PBEsol ΔSCF on r2SCAN+rVV10 geometries gives a surface Ir atom (bonded to H and 9 Ir, and to Si of the adsorbate; 0.1 Å above the adsorbate-free surface's top heavy atom; one of 2 alike) beside reacted SiH2(NEt2)2 (split into C8H20N2Si (on Ir) and 2 × H (on Ir)) on bare Ir(111) surface (adsorbed at an areal density of 0.63/nm²) (remark: its lab check passed, but had no case like this; other products may be lower) an Ir 4f7/2 binding energy (referenced to the Fermi level, calibrated to one measured line) of 60.49 eV and an iridium 4f7/2 core-electron binding energy shift (ΔCEBE) from the same level in the substrate of -0.32 eV.